DFT results

* gaseous CF3C(O)CHC(CF2)OH: ωB97M-V//ωB97X-D3(BJ) (remark: not checked against measurements) adiabatic EA 2.74 eV